Relaxed structures from a DFT study of these cases:
- a regular Si-Si bond with added N near the interface of SiO2 on Si0.75Ge0.25(001) strained to Si
- a regular Si-Si bond near the interface of SiO2 on Si0.75Ge0.25(001) strained to Si

They can include metastable forms and reference structures, such as a clean host or a free molecule. Learned potentials proposed many of the starting structures, and made any amorphous part.

A periodic cell (Ge20H6NO69Si113, charge -1), relaxed in r2SCAN:
209
Lattice="10.8886 0 0 0 10.8886 0 0.5327 0.1803 30.2467" pbc="T T T"
O 2.796 8.175 0.139
O 8.324 2.684 0.235
Si 1.639 7.081 0.585
Si 3.913 9.301 0.616
Si 1.254 1.272 0.719
Si 4.381 4.09 0.651
Si 7.429 7.353 0.721
Si 9.117 9.078 0.705
Si 7.237 1.556 0.763
Si 9.437 3.758 0.818
Si 2.785 5.392 1.833
Si 8.299 5.498 1.928
Si 0.064 8.175 1.936
Si 5.56 8.175 1.909
Si 2.8 0.012 1.952
Si 5.662 2.739 2.049
Si 8.271 10.816 2.066
Si 10.923 2.605 2.177
Si 4.183 6.747 3.226
Si 4.193 1.366 3.306
Si 1.483 4.054 3.314
Si 9.673 6.77 3.343
Si 1.442 9.518 3.311
Si 6.987 4.122 3.368
Si 6.829 9.516 3.377
Si 9.596 1.242 3.483
Si 2.84 8.131 4.616
Si 2.85 2.719 4.684
Si 8.286 2.711 4.742
Ge 0.106 5.379 4.74
Ge 5.506 5.407 4.697
Si 8.261 8.138 4.675
Ge 0.095 10.777 4.802
Ge 5.48 10.865 4.762
Ge 1.49 1.345 6.109
Ge 6.908 1.364 6.139
Si 4.171 4.038 6.112
Si 9.631 4.007 6.144
Ge 1.508 6.799 6.097
Ge 6.905 6.783 6.106
Si 4.122 9.448 6.102
Si 9.579 9.428 6.139
Si 5.518 2.711 7.503
Si 10.978 2.661 7.513
Si 2.841 5.397 7.491
Si 8.255 5.363 7.477
Si 5.499 8.127 7.485
Si 10.961 8.109 7.487
Si 2.804 10.814 7.486
Si 8.264 10.821 7.496
Si 4.154 1.323 8.801
Si 1.483 4.012 8.823
Si 9.598 6.735 8.812
Si 1.428 9.465 8.846
Si 6.888 9.457 8.828
Si 9.611 1.29 8.871
Si 6.915 4.013 8.874
Si 4.157 6.773 8.88
Si 8.258 2.632 10.246
Si 2.841 2.672 10.193
Ge 10.944 5.335 10.168
Si 2.77 8.133 10.233
Si 8.255 8.091 10.175
Ge 5.49 10.829 10.168
Ge 5.537 5.382 10.253
Ge 10.957 10.794 10.283
Ge 1.512 1.33 11.639
Ge 6.865 1.252 11.644
Si 4.172 3.982 11.616
Si 9.639 3.969 11.598
Ge 1.385 6.726 11.606
Si 9.553 9.385 11.619
Si 4.113 9.524 11.579
Ge 6.941 6.768 11.669
Si 2.801 5.351 12.925
Si 5.482 8.215 12.908
Si 5.504 2.641 13.03
Si 11.004 2.672 12.999
Si 8.331 5.3 12.994
Si 10.846 8.016 13.023
Si 8.187 10.69 12.998
Si 2.853 10.856 13.067
Si 9.602 1.213 14.184
Si 4.144 6.798 14.159
Si 1.4 9.405 14.214
Si 6.941 3.955 14.326
Si 1.515 4.038 14.368
Si 4.207 1.354 14.521
Si 9.517 6.662 14.507
Si 6.822 9.372 14.452
Ge 5.829 5.737 15.455
Si 10.729 10.529 15.488
Si 8.366 2.558 15.628
Si 7.562 7.433 15.641
Si 2.783 8.111 15.563
Ge 11.056 5.374 15.836
Si 3.074 2.995 15.859
Ge 5.622 10.881 15.928
N 9.66 9.468 16.178
O 0.782 0.548 16.484
Si 10.059 3.518 16.933
Si 4.295 4.745 16.981
Si 3.952 9.521 16.99
Si 1.789 6.638 17.075
Si 7.329 1.206 17.241
O 2.294 2.462 17.235
Si 0.779 1.865 17.404
O 3.057 5.684 17.529
Si 9.018 9.57 17.694
H 2.981 10.408 17.689
O 8.345 0.174 18.011
Ge 7.411 7.874 17.972
H 9.565 3.883 18.279
O 5.079 4.24 18.315
O 6.814 2.264 18.383
O 1.185 7.338 18.426
Si 5.321 8.679 18.647
O 0.492 1.323 18.896
O 10.117 9.161 18.872
Si 6.364 3.646 19.087
O 7.568 4.746 19.177
Si 10.81 7.768 19.345
O 9.8 6.475 19.364
O 5.621 10.099 19.442
Si 8.18 6.235 19.523
O 4.764 7.632 19.799
Si 11.021 1.297 20.448
O 5.871 3.283 20.58
O 9.422 1.196 20.757
O 0.437 8.151 20.847
O 0.683 2.684 21.045
Si 5.619 10.52 20.995
O 7.944 6.44 21.133
O 0.817 10.857 21.108
O 4.72 0.945 21.205
O 3.3 3.115 21.231
Si 4.619 7.754 21.407
Si 4.771 2.53 21.488
O 7.129 10.835 21.45
O 1.619 5.059 21.72
Si 11.071 9.496 21.721
Si 8.655 0.239 21.82
O 3.108 7.349 21.809
O 4.983 9.28 21.841
Si 1.838 3.439 21.859
O 9.468 9.727 21.91
O 5.599 6.733 22.185
Si 7.098 6.226 22.487
Si 2.389 6.156 22.62
O 5.249 2.751 23.02
O 7.111 4.671 22.966
O 0.844 9.265 23.179
O 8.683 0.973 23.258
O 1.673 2.888 23.366
O 3.543 5.317 23.397
O 7.675 7.116 23.713
O 1.422 6.763 23.755
Si 6.282 3.629 23.892
H 2.163 3.296 24.087
Si 0.708 8.106 24.288
O 10.063 7.739 24.544
Si 8.086 1.233 24.721
O 7.234 2.611 24.713
Si 3.971 5.174 24.935
O 5.429 4.49 24.972
Si 8.61 7.285 25.014
O 7.176 10.839 25.167
O 2.822 4.207 25.567
O 4.014 6.62 25.639
O 9.341 1.436 25.724
O 1.356 8.605 25.665
O 8.694 5.853 25.787
O 8.044 8.448 25.998
O 5.495 8.819 25.958
H 2.83 10.627 26.093
Si 6.912 9.593 26.178
O 0.763 2.705 26.355
Si 4.578 7.698 26.703
Si 2.183 9.479 26.738
Si 10.166 2.242 26.846
Si 2.034 3.58 26.831
O 9.362 3.614 27.192
Si 8.95 5.185 27.238
O 3.324 8.485 27.361
O 3.077 2.618 27.597
O 5.234 4.172 27.675
O 6.918 10.218 27.673
O 1.601 4.808 27.776
O 5.433 6.852 27.801
O 1.166 10.023 27.873
O 5.338 1.461 27.966
O 10.148 6.033 27.952
O 10.356 1.204 28.084
O 7.584 5.304 28.084
Si 4.53 2.827 28.265
Si 6.006 5.439 28.357
Si 6.121 0.256 28.726
Si 0.564 5.529 28.778
Si 11 10.792 28.823
O 9.886 9.739 29.37
O 1.369 6.733 29.489
H 7.677 7.305 29.532
O 5.071 10.207 29.528
O 7.187 0.961 29.698
O 10.926 4.432 29.833
H 2.308 2.348 29.932
O 4.384 3.106 29.853
O 5.747 5.35 29.96
O 0.838 0.366 30.184

A periodic cell (Ge20H6NO69Si113, charge -1), relaxed in r2SCAN:
209
Lattice="10.8886 0 0 0 10.8886 0 0.5327 0.1803 30.2467" pbc="T T T"
O 2.794 8.185 0.134
O 8.319 2.695 0.232
Si 1.636 7.092 0.58
Si 3.912 9.309 0.613
Si 1.253 1.284 0.72
Si 4.383 4.093 0.65
Si 7.427 7.363 0.723
Si 9.117 9.086 0.706
Si 7.237 1.562 0.762
Si 9.428 3.771 0.817
Si 2.781 5.398 1.823
Si 8.292 5.507 1.932
Si 0.065 8.184 1.936
Si 5.556 8.184 1.909
Si 2.798 0.02 1.951
Si 5.662 2.745 2.05
Si 8.271 10.825 2.065
Si 10.916 2.615 2.174
Si 4.178 6.752 3.222
Si 4.191 1.372 3.303
Si 1.48 4.063 3.306
Si 9.673 6.779 3.34
Si 1.439 9.527 3.312
Si 6.98 4.13 3.372
Si 6.827 9.526 3.373
Si 9.592 1.251 3.485
Si 2.836 8.137 4.614
Si 2.847 2.728 4.675
Si 8.281 2.719 4.743
Ge 0.103 5.386 4.735
Ge 5.497 5.413 4.7
Si 8.262 8.15 4.666
Ge 0.09 10.785 4.806
Ge 5.478 10.872 4.758
Ge 1.49 1.356 6.101
Ge 6.901 1.369 6.139
Si 4.16 4.04 6.115
Si 9.629 4.016 6.14
Ge 1.504 6.802 6.096
Ge 6.908 6.796 6.091
Si 9.573 9.432 6.144
Si 4.121 9.455 6.097
Si 5.508 2.71 7.505
Si 10.98 2.671 7.505
Si 2.829 5.398 7.495
Si 8.253 5.379 7.464
Si 5.505 8.135 7.472
Si 10.958 8.109 7.489
Si 2.802 10.824 7.477
Si 8.255 10.828 7.5
Si 4.143 1.322 8.812
Si 1.469 4.015 8.838
Si 9.595 6.734 8.818
Si 1.433 9.47 8.834
Si 6.874 9.466 8.835
Si 9.612 1.302 8.858
Si 6.909 4.032 8.851
Si 4.169 6.775 8.857
Si 2.835 2.676 10.206
Si 8.261 2.665 10.21
Ge 10.931 5.334 10.196
Ge 5.527 5.38 10.244
Si 2.797 8.142 10.201
Si 8.244 8.093 10.169
Ge 5.469 10.827 10.192
Ge 10.956 10.798 10.262
Ge 1.499 1.32 11.64
Ge 6.853 1.321 11.594
Si 4.166 3.991 11.627
Si 9.6 3.974 11.629
Ge 1.445 6.727 11.567
Si 9.551 9.393 11.597
Si 4.105 9.498 11.614
Ge 6.925 6.771 11.659
Si 10.901 8.017 12.948
Si 5.461 8.156 12.942
Si 8.165 10.748 12.913
Si 5.518 2.678 13.041
Si 10.988 2.658 13.004
Si 8.248 5.294 13.018
Si 2.828 5.373 12.951
Si 2.826 10.842 13.086
Si 9.55 1.218 14.19
Si 1.519 4.018 14.341
Si 4.198 6.733 14.273
Si 1.371 9.386 14.264
Si 6.836 4.044 14.429
Si 9.601 6.628 14.379
Si 6.807 9.444 14.352
Si 4.211 1.352 14.485
Si 10.604 10.47 15.489
Si 8.3 2.585 15.61
Si 2.774 8.072 15.584
Si 8.32 8.155 15.603
Ge 5.833 5.803 15.73
Si 3.01 2.901 15.826
Ge 11.048 5.34 15.8
Ge 5.609 10.875 15.91
N 9.466 9.373 16.196
O 0.38 0.329 16.771
Si 10.008 3.508 16.906
Si 4.194 4.632 16.949
Si 3.928 9.52 16.979
O 2.17 2.182 17.064
Si 1.759 6.583 17.075
Si 7.3 1.226 17.233
Si 0.64 1.784 17.426
O 2.953 5.566 17.546
H 2.966 10.431 17.66
Ge 7.356 7.806 17.819
Si 8.922 9.576 17.832
O 8.374 0.228 17.999
H 9.523 3.9 18.249
O 4.948 4.101 18.308
O 6.786 2.238 18.406
O 1.148 7.303 18.417
Si 5.316 8.663 18.604
O 10.14 9.162 18.854
O 0.509 1.486 18.998
Si 6.28 3.624 19.067
O 7.468 4.75 19.116
O 9.742 6.472 19.321
Si 10.783 7.734 19.337
O 5.679 10.058 19.423
Si 8.116 6.224 19.451
O 4.802 7.601 19.764
Si 10.983 1.297 20.518
O 5.827 3.296 20.583
O 9.376 1.152 20.761
O 0.396 8.107 20.842
Si 5.599 10.496 20.972
O 7.878 6.442 21.061
O 0.776 10.816 21.089
O 4.713 0.932 21.151
O 0.603 2.629 21.252
O 3.25 3.063 21.252
Si 4.599 7.73 21.367
Si 4.741 2.511 21.48
O 7.09 10.797 21.496
O 3.091 7.283 21.74
Si 11.036 9.458 21.713
Si 8.624 0.196 21.836
O 1.587 5.006 21.793
O 4.907 9.271 21.792
O 9.431 9.678 21.898
Si 1.822 3.391 21.955
O 5.585 6.756 22.194
Si 7.084 6.224 22.448
Si 2.394 6.129 22.626
O 7.087 4.668 22.924
O 5.239 2.724 23.01
O 0.819 9.246 23.166
O 8.701 0.924 23.272
O 3.563 5.311 23.4
O 1.753 2.85 23.472
O 7.714 7.098 23.661
O 1.464 6.776 23.769
Si 6.279 3.618 23.863
H 2.257 3.286 24.166
Si 0.717 8.101 24.293
O 10.083 7.702 24.564
Si 8.095 1.231 24.722
O 7.253 2.613 24.672
Si 3.994 5.176 24.939
O 5.443 4.474 24.962
Si 8.61 7.271 24.99
O 7.17 10.855 25.183
O 2.842 4.228 25.593
O 4.046 6.625 25.631
O 9.349 1.446 25.723
O 1.364 8.635 25.656
O 8.663 5.846 25.779
O 8.034 8.447 25.957
O 5.49 8.835 25.969
H 2.858 10.634 26.119
Si 6.914 9.596 26.178
O 0.77 2.724 26.37
Si 4.584 7.702 26.708
Si 2.193 9.486 26.745
Si 10.171 2.251 26.848
Si 2.046 3.589 26.848
O 9.357 3.617 27.19
Si 8.948 5.188 27.229
O 3.32 8.473 27.362
O 3.09 2.618 27.599
O 5.248 4.176 27.675
O 6.934 10.209 27.68
O 1.621 4.812 27.802
O 5.442 6.858 27.804
O 10.16 6.038 27.919
O 1.171 10.026 27.877
O 5.355 1.463 27.957
O 10.359 1.209 28.082
O 7.595 5.313 28.096
Si 4.546 2.827 28.262
Si 6.015 5.445 28.361
Si 6.131 0.254 28.724
Si 0.561 5.543 28.774
Si 11.003 10.798 28.823
O 9.889 9.747 29.371
O 1.355 6.754 29.486
H 7.677 7.314 29.534
O 5.071 10.213 29.522
O 7.191 0.961 29.701
O 10.907 4.455 29.829
H 2.311 2.365 29.938
O 4.4 3.103 29.85
O 5.75 5.355 29.962
O 0.841 0.377 30.182

A periodic cell (Ge20H6NO69Si113, charge -1), relaxed in r2SCAN:
209
Lattice="10.8886 0 0 0 10.8886 0 0.5327 0.1803 30.2467" pbc="T T T"
O 2.828 8.207 0.141
O 8.34 2.717 0.242
Si 4.42 4.125 0.629
Si 1.67 7.112 0.589
Si 3.951 9.328 0.619
Si 1.294 1.298 0.7
Si 9.161 9.112 0.746
Si 7.263 1.571 0.757
Si 9.449 3.789 0.839
Si 7.468 7.389 0.756
Si 2.828 5.425 1.837
Si 5.595 8.216 1.936
Si 2.843 0.055 1.954
Si 5.699 2.781 2.047
Si 8.335 5.537 1.967
Si 0.114 8.214 1.965
Si 8.308 10.861 2.091
Si 0.06 2.62 2.174
Si 4.229 1.417 3.317
Si 1.516 4.085 3.314
Si 4.219 6.788 3.253
Si 1.493 9.57 3.333
Si 7.015 4.162 3.395
Si 9.716 6.819 3.374
Si 6.867 9.564 3.404
Si 9.629 1.29 3.517
Si 2.889 8.189 4.648
Si 2.893 2.776 4.705
Ge 5.551 5.462 4.739
Si 8.314 8.202 4.709
Ge 5.525 0.039 4.784
Si 8.329 2.771 4.778
Ge 0.158 5.427 4.759
Ge 0.151 10.838 4.832
Ge 1.538 1.415 6.15
Ge 1.554 6.855 6.126
Ge 6.961 6.854 6.144
Si 4.172 9.517 6.137
Ge 6.948 1.427 6.174
Si 4.207 4.096 6.151
Si 9.678 4.076 6.18
Si 9.638 9.495 6.179
Si 5.565 2.777 7.546
Si 8.32 5.446 7.526
Si 2.89 5.47 7.534
Si 0.133 8.173 7.531
Si 5.564 8.212 7.526
Si 2.863 10.892 7.531
Si 8.329 10.908 7.532
Si 0.146 2.748 7.559
Si 4.207 1.4 8.87
Si 9.657 1.395 8.921
Si 1.533 4.099 8.89
Si 6.962 4.101 8.907
Si 9.67 6.809 8.884
Si 4.221 6.851 8.912
Si 1.494 9.536 8.889
Si 6.963 9.549 8.871
Si 8.314 8.178 10.229
Ge 5.589 10.933 10.232
Si 2.9 2.769 10.263
Si 8.317 2.771 10.305
Ge 11.023 5.429 10.278
Ge 5.586 5.459 10.299
Si 2.867 8.223 10.279
Ge 11.012 10.883 10.3
Si 4.243 9.59 11.629
Ge 1.55 1.411 11.671
Ge 6.915 1.428 11.716
Si 4.225 4.094 11.706
Si 9.671 4.095 11.717
Ge 1.516 6.827 11.691
Ge 6.991 6.845 11.713
Si 9.61 9.497 11.653
Si 5.564 8.246 13.01
Si 10.963 8.165 13.036
Si 8.241 10.836 13.011
Si 2.978 10.963 13.037
Si 11.031 2.731 13.058
Si 2.91 5.459 13.083
Si 8.36 5.47 13.13
Si 5.559 2.808 13.165
Si 1.57 9.52 14.185
Si 9.643 1.269 14.282
Si 1.539 4.086 14.412
Si 4.262 6.908 14.401
Si 6.883 9.53 14.448
Si 6.997 4.135 14.524
Si 9.635 6.879 14.54
Si 4.201 1.464 14.57
Si 11.153 10.826 15.518
Si 8.379 2.617 15.721
Si 2.77 8.204 15.691
Ge 11.055 5.436 15.815
Ge 5.733 5.706 15.856
Si 8.223 8.244 15.883
Ge 5.572 10.92 15.902
Si 2.984 2.996 15.962
O 1.161 1.206 16.088
N 10.797 9.884 16.802
Si 10.043 3.643 16.996
Si 4.121 4.65 17.104
Si 1.718 6.659 17.126
Si 3.952 9.613 17.097
Si 7.279 1.133 17.181
Si 0.816 2.075 17.427
Si 9.308 9.614 17.39
O 2.313 2.728 17.508
Ge 6.909 7.108 17.509
O 2.961 5.701 17.646
H 3.048 10.554 17.817
O 8.31 10.897 17.765
H 9.571 4.003 18.34
O 6.669 2.014 18.42
O 4.92 4.044 18.398
O 0.938 7.274 18.423
Si 5.317 8.515 18.611
O 0.377 1.245 18.746
O 9.492 8.752 18.8
Si 6.212 3.399 19.113
O 7.471 4.419 19.2
O 9.59 6.203 19.319
Si 10.491 7.568 19.288
Si 7.974 5.958 19.402
O 5.905 9.805 19.473
O 4.713 7.498 19.769
Si 10.917 1.171 20.311
O 5.756 3.079 20.618
O 9.32 1.09 20.66
O 11.018 8.013 20.766
O 0.682 10.686 20.905
O 0.612 2.518 20.971
O 7.667 6.331 20.975
Si 5.622 10.356 20.969
O 4.628 0.736 21.059
O 3.195 2.89 21.312
Si 4.52 7.631 21.372
Si 4.668 2.292 21.498
O 1.542 4.913 21.644
Si 10.927 9.38 21.625
O 7.029 10.832 21.585
O 2.991 7.23 21.719
Si 8.588 0.214 21.821
Si 1.718 3.292 21.838
O 4.907 9.151 21.801
O 9.361 9.686 21.932
O 5.455 6.629 22.225
Si 6.964 6.092 22.41
Si 2.284 6.034 22.544
O 6.968 4.528 22.861
O 5.193 2.491 23.024
O 0.808 9.16 23.03
O 8.719 0.997 23.23
O 3.434 5.215 23.342
O 1.452 2.825 23.362
O 7.647 6.947 23.612
O 1.307 6.658 23.667
Si 6.19 3.482 23.831
H 1.93 3.252 24.079
Si 0.643 8.038 24.176
O 9.983 7.74 24.439
Si 8.102 1.214 24.696
O 7.201 2.559 24.691
O 5.329 4.36 24.89
Si 3.913 5.123 24.869
Si 8.559 7.209 24.918
O 7.219 10.794 25.126
O 4.053 6.589 25.526
O 1.309 8.555 25.542
O 2.749 4.226 25.565
O 9.343 1.447 25.712
O 8.726 5.807 25.734
O 7.952 8.353 25.906
O 5.441 8.849 25.939
H 2.783 10.564 26.008
Si 6.895 9.561 26.136
O 0.765 2.703 26.403
Si 4.546 7.672 26.626
Si 2.122 9.417 26.639
Si 10.156 2.239 26.854
Si 2.043 3.578 26.86
O 9.35 3.609 27.206
Si 8.974 5.191 27.21
O 3.249 8.407 27.265
O 3.128 2.622 27.578
O 5.298 4.165 27.644
O 6.942 10.199 27.634
O 5.405 6.845 27.737
O 1.648 4.792 27.84
O 1.1 9.97 27.77
O 10.194 6.031 27.903
O 5.388 1.46 27.962
O 10.337 1.187 28.081
O 7.611 5.376 28.053
Si 4.582 2.831 28.246
Si 6.026 5.462 28.317
Si 6.172 0.245 28.708
Si 0.584 5.552 28.785
Si 11.028 10.781 28.788
O 9.929 9.759 29.41
O 1.377 6.765 29.502
O 5.12 10.205 29.52
H 7.723 7.337 29.566
O 7.237 0.949 29.692
O 4.439 3.129 29.834
O 10.915 4.484 29.851
O 5.767 5.387 29.922
H 2.35 2.436 29.97
O 0.972 0.374 30.082

A periodic cell (Ge20H6NO69Si113, net moment 1 μB), relaxed in r2SCAN:
209
Lattice="10.8886 0 0 0 10.8886 0 0.5327 0.1803 30.2467" pbc="T T T"
O 2.821 8.208 0.14
O 8.342 2.718 0.239
Si 4.414 4.114 0.65
Si 1.661 7.116 0.582
Si 3.94 9.331 0.612
Si 1.281 1.307 0.719
Si 7.456 7.385 0.729
Si 9.146 9.108 0.715
Si 7.264 1.582 0.765
Si 9.452 3.794 0.822
Si 2.811 5.421 1.824
Si 8.319 5.532 1.939
Si 0.095 8.209 1.944
Si 5.584 8.208 1.913
Si 2.828 0.046 1.951
Si 5.693 2.77 2.055
Si 8.301 10.85 2.072
Si 0.055 2.636 2.176
Si 4.206 6.778 3.227
Si 4.219 1.4 3.304
Si 1.507 4.088 3.306
Si 9.701 6.805 3.344
Si 1.47 9.555 3.316
Si 7.008 4.156 3.379
Si 6.855 9.552 3.376
Si 9.621 1.278 3.491
Si 2.867 8.166 4.618
Si 8.311 2.748 4.75
Si 2.876 2.756 4.677
Ge 0.133 5.412 4.735
Ge 5.528 5.442 4.709
Si 8.293 8.179 4.669
Ge 0.122 10.814 4.811
Ge 5.506 10.901 4.759
Ge 1.52 1.388 6.107
Ge 6.928 1.398 6.14
Si 9.66 4.047 6.144
Si 4.188 4.07 6.118
Ge 1.531 6.831 6.095
Ge 6.941 6.83 6.099
Si 4.15 9.488 6.101
Si 9.602 9.462 6.147
Si 5.537 2.74 7.506
Si 11.011 2.705 7.511
Si 2.857 5.43 7.495
Si 8.289 5.413 7.471
Si 10.989 8.139 7.49
Si 5.536 8.173 7.478
Si 2.833 10.858 7.483
Si 8.282 10.86 7.5
Si 4.171 1.359 8.82
Si 1.5 4.05 8.845
Si 6.938 4.065 8.847
Si 9.632 6.768 8.83
Si 1.461 9.502 8.835
Si 6.903 9.506 8.845
Si 9.639 1.334 8.856
Si 4.197 6.81 8.853
Si 2.862 2.711 10.216
Si 8.292 2.702 10.207
Ge 5.552 5.411 10.235
Ge 10.973 5.371 10.213
Si 8.276 8.13 10.173
Si 2.831 8.178 10.2
Ge 5.5 10.872 10.207
Ge 10.982 10.831 10.259
Ge 1.52 1.351 11.64
Ge 6.889 1.372 11.607
Si 4.199 4.032 11.631
Si 9.635 4 11.627
Ge 1.492 6.769 11.583
Ge 6.949 6.798 11.645
Si 9.581 9.431 11.599
Si 4.127 9.539 11.616
Si 10.943 8.065 12.95
Si 5.499 8.197 12.926
Si 8.202 10.795 12.917
Si 11.012 2.683 13.011
Si 8.287 5.333 12.999
Si 2.867 5.401 12.974
Si 5.54 2.727 13.058
Si 2.843 10.878 13.089
Si 9.581 1.248 14.215
Si 1.532 4.051 14.347
Si 4.213 6.825 14.284
Si 1.394 9.43 14.288
Si 6.821 9.498 14.333
Si 6.928 4.06 14.437
Si 9.648 6.651 14.352
Si 4.229 1.383 14.481
Si 8.346 8.181 15.529
Si 10.618 10.492 15.517
Si 2.774 8.113 15.627
Si 8.328 2.583 15.662
Ge 5.748 5.719 15.73
Si 3.004 2.909 15.82
Ge 11.049 5.353 15.807
Ge 5.595 10.887 15.903
N 9.474 9.364 16.184
O 0.354 0.329 16.831
Si 10.031 3.523 16.942
Si 3.927 9.56 17.02
O 2.18 2.171 17.053
Si 4.14 4.621 17.052
Si 1.731 6.608 17.089
Si 7.258 1.202 17.233
Si 0.653 1.792 17.459
O 2.918 5.587 17.593
Ge 7.262 7.66 17.708
H 2.975 10.484 17.693
Si 8.848 9.516 17.786
O 8.28 0.147 17.992
H 9.555 3.925 18.283
O 6.726 2.204 18.403
O 4.907 4.092 18.384
O 1.086 7.335 18.404
Si 5.31 8.648 18.62
O 9.982 9.088 18.874
O 0.542 1.527 19.033
Si 6.253 3.578 19.11
O 7.449 4.69 19.117
O 9.705 6.415 19.302
Si 10.714 7.699 19.347
Si 8.083 6.169 19.443
O 5.745 10.009 19.446
O 4.792 7.575 19.76
Si 10.989 1.275 20.542
O 5.824 3.243 20.62
O 9.378 1.119 20.751
O 11.233 8.079 20.836
O 7.84 6.426 21.038
Si 5.618 10.46 20.998
O 0.775 10.77 21.057
O 4.716 0.887 21.157
O 0.601 2.578 21.325
O 3.247 3.011 21.288
Si 4.584 7.696 21.372
Si 4.736 2.46 21.523
O 7.098 10.777 21.536
O 3.074 7.249 21.728
Si 11.034 9.432 21.723
O 1.589 4.965 21.815
O 4.905 9.233 21.793
Si 8.634 0.189 21.86
O 9.439 9.671 21.939
Si 1.827 3.353 22.006
O 5.569 6.719 22.188
Si 7.071 6.197 22.448
Si 2.392 6.099 22.639
O 7.081 4.638 22.906
O 5.249 2.678 23.044
O 0.858 9.216 23.151
O 8.725 0.95 23.274
O 3.575 5.295 23.404
O 1.777 2.831 23.526
O 7.704 7.074 23.652
O 1.468 6.75 23.782
Si 6.289 3.6 23.875
H 2.274 3.283 24.216
Si 0.721 8.083 24.291
O 10.074 7.706 24.513
Si 8.127 1.24 24.735
O 7.277 2.618 24.69
Si 4.013 5.182 24.945
O 5.46 4.473 24.961
Si 8.613 7.265 24.975
O 7.206 10.858 25.183
O 2.862 4.243 25.611
O 4.078 6.639 25.615
O 9.384 1.457 25.728
O 1.342 8.617 25.665
O 8.691 5.845 25.769
O 8.043 8.44 25.943
O 5.505 8.857 25.976
H 2.845 10.621 26.075
Si 6.938 9.602 26.18
O 0.794 2.744 26.395
Si 4.599 7.717 26.703
Si 2.191 9.484 26.73
Si 10.194 2.267 26.861
Si 2.073 3.604 26.87
O 9.37 3.627 27.199
Si 8.972 5.201 27.228
O 3.324 8.477 27.348
O 3.121 2.629 27.613
O 5.279 4.19 27.679
O 6.969 10.218 27.681
O 1.659 4.829 27.826
O 5.452 6.873 27.804
O 10.19 6.05 27.911
O 1.185 10.041 27.869
O 5.393 1.478 27.96
O 10.376 1.226 28.096
O 7.619 5.346 28.094
Si 4.58 2.84 28.267
Si 6.039 5.465 28.36
Si 6.166 0.267 28.724
Si 0.586 5.566 28.778
Si 11.03 10.814 28.826
O 9.918 9.765 29.383
O 1.371 6.782 29.495
H 7.707 7.336 29.54
O 5.103 10.228 29.523
O 7.221 0.972 29.709
O 10.928 4.484 29.839
H 2.338 2.398 29.946
O 4.438 3.116 29.857
O 5.778 5.377 29.964
O 0.881 0.392 30.18
